At the r²SCAN level, interstitial hydrogen in low-density amorphous InGaZnO$_{4}$ (4.75 g/cm³) (charge +1, as a hydroxyl whose O is bonded to In at 2.05 Å, In at 2.14 Å, with the next O 1.63 Å from H) (remark: a learned potential made the glass; this method's wavenumbers just missed their lab check) shows a harmonic O–H stretch wavenumber of 3108 cm⁻¹, a r(O–H) of 0.994 angstrom and a H Bader charge of 0.63 e.